First-principles data

A neutral Rb-site vacancy (VRb) (13-fold site) in tetragonal Rb$_5$CoTeO$_2$ (#123) (36-atom supercell) was studied in TASK, where its total magnetic moment per cell equals 9 μB and its maximum spin magnetic moment on a single atom equals 2.147 μB.

Within HSE06 hybrid DFT, the (001) facet of monoclinic Pd$_5$Ag$_2$ (#15) (10.7 Å thin film) is found to have an average DOS within approximately ±0.2 eV of the Fermi level of 0.843 states/eV per atom.

Within r2SCAN+rVV10, triclinic Ga$_{14}$Se$_7$Bi$_2$Te$_{12}$ (#1) (two solute atoms far from each other) (remark: doubtful: it includes the strain energy of another functional's geometry) is found to have a defect–defect interaction energy (negative if attractive) of -0.073 eV.

monoclinic Ca$_3$HfSn$_2$N$_6$ (#12) was studied in r2SCAN meta-GGA, where its incompressibility equals 164 GPa.

Within r2SCAN+D3(BJ), a Br-for-Te substitution (BrTe) (site 1 of 2) in monoclinic Sb$_4$Te$_2$Se (#12) (1-in-12 replacement) is found to have a unit-cell parameter a of 7.361 angstrom, a lattice constant b of 4.270 angstrom, a c-axis lattice parameter of 27.69 angstrom, an average of the 3 shortest interatomic distances from the doping site of 3.094 angstrom and a ΔV/V (per-atom volumes) of 0.198 %.

I substituting for Te in La5Co2Te (Fmmm) (1 in 4) was studied in r2SCAN meta-GGA, where its substitution energy E$_{sub}$ equals 0.96 eV.

Zr3GaN2 (P63/mmc) was studied in r2SCAN+SOC, where its average DOS within approximately ±0.4 eV of the Fermi level equals 0.410 states/eV per atom.

Cd substituting for Au (next to 4 Au, 6 Pd and 2 Sc) in Sc2Pd5Au5 (C2/m) (1 in 15) was studied in MS-PBEl, where its average DOS within approximately ±0.4 eV of the Fermi level equals 0.317 states/eV per atom.

The (11-20) surface of Ti4CP2N (P-3m1) (4.7 Å film) was studied in HSEsol, where its average DOS within approximately ±0.2 eV of the Fermi level equals 0.270 states/eV per atom.

A S-for-O substitution (SO) (2-fold site) in trigonal Ba$_5$Cr$_5$O$_{14}$ (#164) (1-in-14 replacement) was studied in r2SCAN+rVV10 (remark: not the ground state), where its substitution energy E$_{sub}$ equals 2.21 eV.

The (001) surface of YNiAu (P21/c) (6.8 Å film) was studied in DFT-LDA, where its work function φ equals 3.81 eV.

A neutral Ca-site vacancy (VCa) (4-fold site) in orthorhombic Ca$_3$TaN$_3$ (#63) (28-site supercell, all Δμ = 0 relative to the elemental phases) was studied in GGA-PBEsol, where its energy of formation equals 4.27 eV.

The (010) facet of monoclinic CuNi$_3$Sn$_2$Sb (#8) (8.0 Å thin film) was studied in HSE06 hybrid DFT, where its calculated VBM–CBM gap equals 0.00 eV.

The (010) surface of BeZnTe2 (Pmc21) (14.3 Å film) was studied in HSE03, where its E$_{vac}$ − E$_{VBM}$ equals 5.45 eV.

Within r2SCAN meta-GGA, a Ni-for-Zn substitution (NiZn) (site 4 of 5) in orthorhombic Sr$_2$CuZn$_7$ (#21) (1-in-21 replacement) is found to have an average DOS within approximately ±0.4 eV of the Fermi level of 0.489 states/eV per atom.

rhombohedral TaIr$_3$ (#166) was studied in SevenNet-0 (machine-learned potential) (remark: without LO-TO splitting), where its highest phonon wavenumber at q = 0 (without LO–TO splitting) equals 160 1/cm.

orthorhombic Al$_7$As$_5$Sb$_2$ (#44) was studied in GGA-PBEsol, where its E$_f$ equals -0.32 eV/atom.

A Pd-for-Sn substitution (PdSn) in scrutinyite-type SnO$_2$ (1-in-8 replacement) was studied in GGA-PBEsol, where its substitution energy E$_{sub}$ equals 4.30 eV.

Within PET-OMat-S (machine-learned potential), a neutral Cu-on-Se antisite (CuSe) (site 2 of 2) in tetragonal YScCu$_2$O$_2$Se$_2$ (#99) (32-site supercell, all Δμ = 0 relative to the elemental phases) is found to have an energy of formation of 2.96 eV.

Within r2SCAN meta-GGA, a Pd-for-In substitution (PdIn) in φ-AgIn$_2$ (1-in-16 replacement) (remark: doubtful: the cells may differ in a second way, such as a distortion that only some of them made, so their differences needn't come from the stated change) is found to have an average of the 15 shortest interatomic distances from the doping site of 3.360 angstrom.

Within MGGAC, triclinic Ta$_2$Se$_8$ICl (#1) is found to have an average DOS within approximately ±0.4 eV of the Fermi level of 0.370 states/eV per atom.

an AuCl₂K(100) slab (#12) (slab thickness = 12.2 Å) was studied in GAM, where its calculated VBM–CBM gap equals 3.48 eV.

Within r2SCAN meta-GGA, cubic ZnO$_2$ is found to have a volume of 9.7 A^3/atom.

Within OFR2, a Ga-for-Al substitution (GaAl) in trigonal CaCuAl (#157) (1-in-9 replacement) is found to have an average DOS within approximately ±0.4 eV of the Fermi level of 0.528 states/eV per atom.

Within HSE06 hybrid DFT, tetragonal Ti$_2$TaNbAl$_{11}$Hg (#123) is found to have an average DOS within approximately ±0.4 eV of the Fermi level of 0.322 states/eV per atom.

A Ge-for-Al substitution (GeAl) in hexagonal HfCu$_2$Al (#194) (1-in-8 replacement) was studied in r2SCAN meta-GGA, where its substitution energy E$_{sub}$ equals 0.29 eV.

The (001) facet of perovskite CaPbO$_3$ (11.3 Å thin film) was studied in HSE06 hybrid DFT, where its surface energy γ equals 0.96 J/m^2.

A Mg-for-Ag substitution (MgAg) (next to 9 Ag and 3 Cu) in rhombohedral Ag$_3$Cu$_7$ (#166) (11.1% Mg-doped) was studied in GAM, where its average DOS within approximately ±0.4 eV of the Fermi level equals 0.284 states/eV per atom.

Within rSCAN, Bi substituting for Rh in CuRhF6 (R-3) (1 in 4) is found to have a calculated widest band gap in the vicinity of the Fermi level of 0.856 eV and a calculated E$_{gap}$ (HOMO-LUMO) of 0.035 eV.

Within HSE06 hybrid DFT, the (100) facet of tetragonal SrLaSi$_4$ (#119) (6.6 Å thin film) is found to have an average DOS within approximately ±0.2 eV of the Fermi level of 0.322 states/eV per atom.

Within GGA-PBEsol, Al substituting for Cd in Cs3CdBr5 (I4/mcm) (1 in 4) is found to have a substitution energy E$_{sub}$ of 0.92 eV.

Within HSE06 hybrid DFT, Sn substituting for V (site 1 of 2) in MgV2ZrO6 (R3) (1 in 8) (remark: doubtful) is found to have a calculated widest band gap in the vicinity of the Fermi level of 1.582 eV.